DFT results

[LAK on r2SCAN geometries] amorphous-phase InGaZnO₄, Zn atom (bonded to 4 O; 3.23 Å from the defect) at interstitial H (charge +1; as a hydroxyl; nearest metals Zn at 2.3 Å, Ga at 2.4 Å, Zn at 2.8 Å, In at 3.0 Å and Ga at 3.1 Å) (remark: such values missed their lab check; a learned potential made the glass; the structure isn't a minimum in HSE06; includes a lasting rearrangement of the glass; the sign means little, as η is near 1): nuclear quadrupole coupling constant C_Q of ⁶⁷Zn = -10.6 MHz
[rev-vdW-DF2] reaction Ti(N(CH3)2)(Cp)* → Ti(N(CH3)2)* + (Cp)* on N/Ti-terminated TiN(100) (remark: this method missed its lab check): E_TS − E_IS, with the adsorbed reactant as initial state = 2.61 eV
[DD-RSH-CAM] sinoite (disilicon dinitride oxide), interstitial Pd atom (Pdᵢ) (remark: a lower state may be missing; less sure for a partly filled d or f shell; the host's gap may be too wide; this method missed its lab check): charge-state transition level (+/2+) referenced to the VBM = 0.99 eV, charge-state transition level (+/2+) under the CBM = 7.12 eV, charge-state transition level (0/+) referenced to the VBM = 3.77 eV, charge-state transition level (0/+) under the CBM = 4.34 eV, charge-state transition level (2−/0) referenced to the VBM = 6.63 eV, charge-state transition level (2−/0) under the CBM = 1.48 eV
[r²SCAN] O vacancy next to 2 substitutional N on 2 neighboring O sites, near the interface of amorphous Al₂O₃ on amorphous InGaZnO₄, 1.2 Å into the amorphous Al2O3 from interface 1 (remark: one site in one model; a metastable level in HSE06; the glass itself may hold the carrier; includes a wider rearrangement of the stack; an unsure charge correction; the same calculation in HSE06 missed its lab check): thermodynamic transition level ε(+2/+1) relative to the valence band maximum of amorphous InGaZnO₄ = 0.57 eV
[ωB97M-V//ωB97X-D3(BJ)] gas-phase dissociation TMCTS⁺ → C4H15O4Si4 (SMILES C[Si]1O[SiH](C)O[SiH](C)O[SiH](C)O1) + H⁺, parent molecule: 2,4,6,8-tetramethylcyclotetrasiloxane (remark: not checked against measurements): fragmentation energy at 0 K = 8.17 eV
[transition-state theory on rev-vdW-DF2//r2SCAN+rVV10] otherwise H-saturated Si(110), reaction SnH4(g) → SnH3* + H* (dissociative adsorption) at two bonded surface atoms (bare Si and bare Si), 1.25 nm² cell (remark: r2SCAN+rVV10 missed its lab check on barriers): log10 of the rate in s⁻¹ per unoccupied site for gas-phase reactant at 1 Torr crossing the barrier at 400 °C = 4.5, log10 of the rate in s⁻¹ per unoccupied site for gas-phase reactant at 1 Torr crossing the barrier at 600 °C = 4.0, log10 of the rate in s⁻¹ per unoccupied site for gas-phase reactant at 1 Torr crossing the barrier at 800 °C = 3.7, log10 of the rate in s⁻¹ per unoccupied site for gas-phase reactant at 1 Torr crossing the barrier at 1000 °C = 3.6, log10 of the rate coefficient in s⁻¹ for crossing the barrier out of the adsorbed state at 400 °C = 11.2, log10 of the rate coefficient in s⁻¹ for crossing the barrier out of the adsorbed state at 600 °C = 11.4
[r2SCAN on HSE06 geometries] α-quartz SiO2 in P3221, interstitial N, charge -2, spin 1/2, about C1 symmetry, nucleus: O with 2 Si at 1.58 to 1.74 Å, 2.57 Å from the atom with the most spin (remark: this charge is never the stable one): e²qQ/h for ¹⁷O = -4.62 MHz, integrated spin magnetization in the atom's Voronoi volume = 0.005 electrons
[r2SCAN+rVV10//rev-vdW-DF2] SiCl₂(CH₃)₂* dissociation into SiCl₂CH₃* and CH₃* on Ir(111) (remark: not checked against measurements): reaction energy relative to isolated adsorbed species, without coadsorbate interactions = -1.24 eV
[scalar-relativistic ωB97M-V] isolated system of one neutral germanium atom and one neutral barium atom, lowest electronic state found, relative to the separate atoms (remark: not checked against measurements): potential energy of interaction with the atoms 0.3 Å apart = 10435.9 eV, potential energy of interaction with the atoms 0.35 Å apart = 7077.8 eV, potential energy of interaction with the atoms 0.4 Å apart = 4917.6 eV, potential energy of interaction with the atoms 0.45 Å apart = 3455.0 eV, potential energy of interaction with the atoms 0.5 Å apart = 2508.6 eV, potential energy of interaction with the atoms 0.6 Å apart = 1420.5 eV
[scalar-relativistic CCSD(T)] an isolated pair of neutral Cl and Sr atoms, lowest electronic state found, head-on collision, by centre-of-mass energy (remark: not checked against measurements): distance of closest approach r_0 at E = 1 eV = 1.902 Å, distance of closest approach r_0 at E = 3 eV = 1.823 Å, distance of closest approach r_0 at E = 10 eV = 1.643 Å, distance of closest approach r_0 at E = 30 eV = 1.388 Å, distance of closest approach r_0 at E = 100 eV = 1.069 Å, distance of closest approach r_0 at E = 300 eV = 0.795 Å
[HSE06 on r2SCAN geometries] amorphous-phase In₂O₃, In atom (bonded to 5 O; 3.99 Å from the defect) at interstitial H (charge +1; as a hydroxyl; nearest metals In at 2.7 Å, In at 2.7 Å, In at 2.7 Å, In at 2.8 Å and In at 2.9 Å) (remark: such values missed their lab check, which had only other elements; a learned potential made the glass): ¹¹⁵In quadrupolar coupling constant C_Q = -76 MHz
[a collision-limit estimate on CCSD(T)//PBE0-D3(BJ)] gas-phase reaction Al(iPr)3 → Al(iPr)2 + iPr (remark: not checked against measurements): upper bound on log10(k∞/s⁻¹) at 200 °C = -13.1, upper bound on log10(k∞/s⁻¹) at 300 °C = -7.3, upper bound on log10(k∞/s⁻¹) at 400 °C = -3.3
[HSE] germanium, Fe on a lattice site (Fe_Ge) (remark: a further charge may be stable; a charge may not be stable; this method missed its lab check): lowest thermodynamically stable charge state = -2 e
[TASK] complex of one oxygen vacancy and 2 fluorine atoms near the a-HfO₂/a-InGa₃Zn₂O₈ interface, 2.0 Å into the amorphous HfO2 from interface 1 (remark: one site in one model; shallow levels aren't counted; includes a wider rearrangement of the stack): stable charge state at the a-InGa₃Zn₂O₈ VBM = 2 e, q(E_F = E_CBM), a-InGa₃Zn₂O₈ = 0.00 e
[PBE0-D3(BJ)//ωB97X-D3(BJ)] dissociative electron attachment to gas-phase RuI₂ yielding RuI⁻ + I (remark: not checked against measurements): thermodynamic threshold energy at 0 K = 1.28 eV
[HSE06 on r2SCAN geometries] amorphous indium gallium oxide with an atomic In:Ga ratio of 3:1, H atom (neighbours In at 1.96 Å (which has 5 O), In at 2.05 Å (5 O), In at 2.25 Å (5 O); nearest O at 2.69 and 2.73 Å) at an O vacancy holding one H (charge +1; as H on metal; the missing O was bonded to 3 In and 1 Ga; nearest metals In at 2.0 Å, In at 2.2 Å, In at 2.3 Å, Ga at 2.9 Å and In at 3.7 Å) (remark: such values missed their lab check, which had only other elements; a learned potential made the glass): C_Q (e²qQ/h) of ²H = -0.032 MHz, asymmetry η_Q of the quadrupole coupling tensor = 0.79
[r2SCAN on r2SCAN+rVV10 geometries] bare Ru(0001), C atom (bonded to 3 H and S) of intact adsorbed MeSH, coverage 0.99 per nm² (remark: at best metastable, as a reacted form is lower): Q_Bader of C (ground state) = -0.10 e, Bader charge of C with the core hole (hole charge included) = -1.12 e, screening electrons gained by the adsorbate with the core hole (Bader count, which overstates charge transfer) = 0.67
[r2SCAN+rVV10 on rev-vdW-DF2 geometries] pristine α-Al₂O₃(0001), ordered monolayer of the amine C8H19N (R-NH2 → RNH2*, R = octyl), 3.41 molecules per nm², 2 per cell (remark: not checked against measurements): reaction energy per molecule relative to the uncoated surface and gas-phase molecules (negative = favorable) = -2.39 eV
[r2SCAN+rVV10] one Pt atom on suspended single-layer 1H-MoTe₂ with two vertically aligned Te vacancies, one per face (remark: this method missed its lab check): E_b at the lowest-energy site, relative to the free atom (positive = bound) = 6.10 eV, relative energy of the permeation transition state (reference: isolated atom) = -5.09 eV, relative energy of the deepest site (zero: Pt atom in its bulk) = 0.01 eV, ΔE_TS for passing through the sheet (ref. bulk Pt) = 1.02 eV, energy relative to an adatom on the pristine sheet at its deepest site = -2.47 eV, saddle-point energy for permeation through the sheet, relative to an adatom on the pristine sheet = -1.46 eV
[PBEsol + transition-state theory with r2SCAN vibrations] the Ca vacancy on Ca-terminated CrB-type CaSi(010), ideal cut, lowest-energy termination (remark: the same calculation in r2SCAN missed its lab check on pure metals' adatoms): log10[D_d (cm²/s)] across [001] at T = 300 °C = -16.5, log₁₀ δD (surface mass transport, cm³/s, 100 °C, across [001], stoichiometric) = -45.0, log₁₀ δD (surface mass transport, cm³/s, 300 °C, across [001], stoichiometric) = -32.5, log₁₀ δD (surface mass transport, cm³/s, 400 °C, across [001], stoichiometric) = -29.1
[transition-state theory on RPBE//r2SCAN+rVV10] α-AlF3(01-12) at its fivefold site, ligand transfer F* + BBr3 → Br* + BFBr2, which hands Br to a top Al atom (originally bonded to 5 F), 1.92 nm² cell (remark: r2SCAN+rVV10 missed its lab check on barriers; a lower path may exist; the products lie above the transition state): base-10 logarithm of the forward rate per unoccupied site in s⁻¹, from the gas at 1 Torr, 150 °C = -8.1, base-10 logarithm of the forward rate per unoccupied site in s⁻¹, from the gas at 1 Torr, 250 °C = -6.5, base-10 logarithm of the forward rate per unoccupied site in s⁻¹, from the gas at 1 Torr, 350 °C = -5.3
[CCSD(T)//ωB97X-D3(BJ)] gas-phase ion-pair formation e⁻ + AlMe(tBu) → Al(tBu)⁺ + CH3⁻ + e⁻ (remark: not checked against measurements): thermodynamic threshold energy at 0 K = 8.92 eV
[r2SCAN+rVV10] vacuum-separated HfO₂ (100) slab containing 6 cation planes and constructed from the antipolar orthorhombic structure (space group Pbca), indexed on a 10.0 × 5.2 × 5.0 Å cell, with 4 H2O taken up on each face per 26 Å² cell (remark: this method missed its lab check): surface energy (mean of both faces, relative to the crystal and free H2O at 0 K) = -1.00 J/m2, average adsorption energy E_ads per H₂O molecule, referenced to the clean slab (negative if favourable) = -1.383 eV
[rev-vdW-DF2] MoH2(cyclo[CCHCHCHCH])Cp adsorbed on Mo(321) (remark: some starts fell apart, so it may be short-lived): Mo–H bond distance in the adsorbate = 1.94 Å
[binary-encounter-Bethe (BEB) theory on Hartree-Fock orbitals with an ωB97M-V threshold] gaseous CH3CHF, name: 1-fluoroethyl radical (remark: not checked against measurements): total electron-impact ionization cross section at 70 eV = 5.78 Å², total electron-impact ionization cross section at 100 eV = 5.87 Å², total electron-impact ionization cross section at 200 eV = 4.94 Å², total electron-impact ionization cross section at 500 eV = 3.04 Å², total electron-impact ionization cross section at 1000 eV = 1.88 Å²
[PBEsol on rescaled r2SCAN geometries] aluminum in #225, pair of fluorine atoms substituting for aluminum in off-center positions, 108-site supercell (remark: not checked against measurements; takes r2SCAN's k-mesh correction, which is too large for this functional; may include binding to the vacancy beside F; the two sharing one site, which wasn't tried, may be lower; the interaction reaches far, so further shells and periodic images may matter; only an order of magnitude, with no vibrational entropy): equilibrium log₁₀[c_pair/(c_1 c_2)] in dilute solution at 100 °C (c_1 and c_2 for unpaired atoms, all concentrations per host atom) = 11.8, equilibrium log₁₀[c_pair/(c_1 c_2)] in dilute solution at 400 °C (c_1 and c_2 for unpaired atoms, all concentrations per host atom) = 6.1
[transition-state theory on optB88-vdW//r2SCAN+rVV10] clean cobalt (0001) surface, dicarbonyl(methylcyclopentadienyl)(nitrosyl)molybdenum adsorbed, 0.84 nm² cell, gas at 10 Pa (remark: not checked against measurements): log10 θ_eq of the intact molecule at 250 °C, neglecting reactions = 0.0
[RPBE//rev-vdW-DF2] *CH₃C + *O → *CH₂C + *OH on Ni(111) (remark: not checked against measurements): reaction energy relative to isolated adsorbed species, without coadsorbate interactions = 0.61 eV
[RPBE//rev-vdW-DF2] the reaction SiH2N(CH3)2* → SiHN(CH3)2* + H* on Si-terminated tetragonal MoSi2(112): E_TS − E_IS, with the adsorbed reactant as initial state = 0.62 eV
[r2SCAN+rVV10] a shorted capacitor of tetragonal (P4mm) PbTiO3 (001) between Pt(001) electrodes, 13 cation planes thick, ending in PbO, fcc Pt strained to fit the film, abrupt single-domain model (remark: not checked against measurements): min. principal electrode strain for lattice matching to the film (tensile > 0) = -1.4 %, highest eigenvalue of the in-plane strain tensor of the electrode matched to the film (tension positive) = -1.4 %
[PW6B95-D3(BJ)//ωB97X-D3(BJ)] the gas-phase ligand exchange BCl3 + BH3 → BHCl2 + BH2Cl (remark: not checked against measurements): ΔH of reaction at 298 K = -28.5 kJ/mol
[scalar-relativistic ωB97M-V] an isolated pair of neutral Kr and Ta atoms, lowest electronic state found, relative to the separate atoms (remark: not checked against measurements): potential energy of interaction with the atoms 0.35 Å apart = 8959.7 eV, potential energy of interaction with the atoms 0.4 Å apart = 6123.1 eV, potential energy of interaction with the atoms 0.45 Å apart = 4320.4 eV, potential energy of interaction with the atoms 0.5 Å apart = 3100.6 eV, potential energy of interaction with the atoms 0.6 Å apart = 1624.1 eV, potential energy of interaction with the atoms 0.7 Å apart = 911.7 eV